DFT results

Task: estimate the HSE06 result for a V_P center in tetragonal MgCdSi2P4 (space group No. 82).
Answer: transition level above valence band (+3/+2) 0.37 eV, transition level below conduction band (+3/+2) 1.75 eV, transition level above valence band (+2/+1) 0.37 eV, transition level below conduction band (+2/+1) 1.74 eV, transition level above valence band (+1/0) 1.03 eV and transition level below conduction band (+1/0) 1.08 eV

Task: estimate the HSE06 result for Se vacancy in Sb4Se3S3 (space group P21/m) (site 2e at 0.82 0.25 0.71) (remark: further charges may be stable).
Answer: transition level above valence band (+2/0) 1.11 eV and transition level below conduction band (+2/0) 0.45 eV

Task: estimate the HSE06 result for As vacancy in PbAs2O6 (space group P-31m) (remark: further charges may be stable).
Answer: transition level above valence band (0/-1) 0.81 eV, transition level below conduction band (0/-1) 3.05 eV, transition level above valence band (-1/-3) 1.55 eV, transition level below conduction band (-1/-3) 2.31 eV, transition level above valence band (-3/-5) 1.77 eV and transition level below conduction band (-3/-5) 2.09 eV

Q: What does HSE06 give for a Nb_Si center in monoclinic CdSiAsP (space group No. 9)?
A: The transition level above valence band (+1/0) is 0.48 eV, the transition level below conduction band (+1/0) is 1.34 eV, the transition level above valence band (0/-1) is 1.32 eV and the transition level below conduction band (0/-1) is 0.50 eV.

Q: What does r²SCAN with HSE06 band edges give for a La_Hg center in tetragonal Hg2CdZnS4 (space group No. 121)?
A: The transition level above valence band (+1/0) is 1.36 eV and the transition level below conduction band (+1/0) is 0.01 eV.

Task: estimate the DD-RSH-CAM result for a V_Zn center in monoclinic Zn2Ge2AsP3 (space group No. 5) (remark: further charges may be stable).
Answer: transition level above valence band (+2/+1) 0.17 eV, transition level below conduction band (+2/+1) 1.63 eV, transition level above valence band (+1/0) 0.36 eV, transition level below conduction band (+1/0) 1.43 eV, transition level above valence band (0/-2) 0.42 eV and transition level below conduction band (0/-2) 1.37 eV

Task: estimate the r²SCAN+rVV10 with HSE06 band edges result for a W_Ta center in monoclinic Tl3Cu3Ta2S8 (space group No. 5).
Answer: transition level above valence band (+1/0) 1.69 eV and transition level below conduction band (+1/0) 0.93 eV

Task: estimate the r²SCAN with HSE06 band edges result for a N_S center in wurtzite-stannite copper cadmium germanium sulfide (space group No. 31) (2a position with (x, y, z) = (0, 0.7, 0.35)) (remark: further charges may be stable).
Answer: transition level above valence band (0/-1) 0.49 eV and transition level below conduction band (0/-1) 1.18 eV